Formula; System; Functional; Work function φ [eV]
Zr2TiS3Se3; Ta-for-Zr substitution (Ta_Zr) (next to 3 S and 3 Se) in a sheet, sublattice concentration 1/6; r²SCAN+rVV10; 5.42